{"compound": "C2F4S2", "space_group": "P21/c, #14", "method": "rVV10", "lowest zone-centre optic mode frequency (negative when imaginary) [cm-1]": 46.85}
{"compound": "Au2InY3", "space_group": "P4/mmm, #123", "method": "HSE06", "lowest zone-centre optic mode frequency (negative when imaginary) [cm-1]": 46.16}
{"compound": "FePt5", "space_group": "Cmmm", "method": "r2SCAN", "lowest zone-centre optic mode frequency (negative when imaginary) [cm-1]": 93.53}
{"compound": "InLaSe2", "space_group": "R3m, #160", "system": "using the YInSe2 cell parameters", "method": "PBEsol", "lowest zone-centre optic mode frequency (negative when imaginary) [cm-1]": 58.66}
{"compound": "AgCuLa2Pt4Zn4", "space_group": "P2/m, #10", "method": "vdW-DF3-opt1", "E_form [eV atom⁻¹]": -0.64}
{"compound": "Al5InN6", "space_group": "P31m, #157", "method": "r2SCAN", "volume per atom [Å^3/atom]": 11.1}
{"compound": "Ge2Mg3PtZn3", "space_group": "P-62m, #189", "method": "r²SCAN+rVV10", "electronic DOS in a window of about ±0.2 eV centered on the Fermi energy [states/eV per atom]": 0.262}
{"compound": "AsBi2Sc4Te", "space_group": "Cmmm, #65", "method": "HSE06", "electronic DOS in a window of about ±0.2 eV centered on the Fermi energy [states/eV per atom]": 0.320}
{"compound": "CoFeGaHf", "space_group": "F-43m, #216", "method": "LDA", "lowest zone-centre optic mode frequency (negative when imaginary) [cm-1]": 199.2}
{"compound": "CePdSb", "space_group": "P63/mmc, #194", "method": "PBEsol+SOC", "calculated E_gap [eV]": 0.00}
{"compound": "CoNiPt", "space_group": "Imm2, #44", "method": "PET-OMat-S (machine-learned potential)", "G_Hill [GPa]": 92.09, "VRH Young's modulus [GPa]": 234.2, "polycrystalline Poisson's ratio ν (Hill average)": 0.272, "longitudinal sound velocity vl (polycrystalline) [km s⁻¹]": 4.617, "polycrystalline transverse sound velocity [km s⁻¹]": 2.586, "θD from the mean sound velocity [K]": 368.6}
{"compound": "Ta2NbAsP2", "space_group": "Cc", "method": "GAM", "volume per atom [Å^3/atom]": 15.4}
{"compound": "LaO6TaZr", "space_group": "P42nm, #102", "method": "PBEsol", "electron band mass [m₀]": 1.90}
{"compound": "Ti2Hg", "space_group": "I4/mmm", "method": "PBEsol", "electronic DOS in a window of about ±0.2 eV centered on the Fermi energy [states/eV per atom]": 0.809, "average vF [10⁵ m/s]": 2.690, "G_Hill [GPa]": 42.23, "VRH Young's modulus [GPa]": 113.4, "second-order elastic constant C11 [GPa]": 205.6, "second-order elastic constant C12 [GPa]": 55.43}
{"compound": "O6ScSr2Ta", "space_group": "P4/mmm, #123", "method": "PBEsol", "B0 [GPa]": 164}
{"compound": "PtAg3", "space_group": "Pm-3m", "system": "+2% uniaxial strain along [111]", "method": "PET-OMAD-S (machine-learned potential)", "remark": "without LO-TO splitting", "highest Γ-point phonon frequency [cm-1]": 186}
{"compound": "PdNi2Al", "space_group": "P4/mmm", "system": "at 2.5 GPa", "method": "PET-OMat-S (machine-learned potential)", "remark": "without LO-TO splitting", "highest Γ-point phonon frequency [cm-1]": 312}
{"compound": "PdRb2SSe", "space_group": "C2/m, #12", "method": "MACE-MPA-0 (machine-learned potential)", "E_form [eV atom⁻¹]": -0.88}
{"compound": "Cu3Ti", "space_group": "Fm-3m, #225", "method": "r2SCAN", "lowest zone-centre optic mode frequency (negative when imaginary) [cm-1]": 156.4}
{"compound": "low quartz (O2Si)", "expt.": "formation enthalpy -910.94 kJ/mol (alpha, 298 K)", "method": "r²SCAN+D3(BJ)-ATM", "E_form [eV atom⁻¹]": -3.04}
{"compound": "InGaS2Se", "space_group": "Cm", "system": "+2.25% biaxial strain in the (001) plane", "method": "DD-RSH-CAM", "calculated min. direct gap [eV]": 1.925}
{"compound": "Al6CoIr2Nb3", "space_group": "Cmmm, #65", "method": "HSE06", "volume per atom [Å^3/atom]": 14.6}
{"compound": "Hg4OTe3", "space_group": "P3m1, #156", "method": "r²SCAN+D3(BJ)", "calculated E_gap [eV]": 0.00}
{"compound": "Cd2F6Zn", "space_group": "P-3m1, #164", "method": "r2SCAN", "electron band mass [m₀]": 0.37}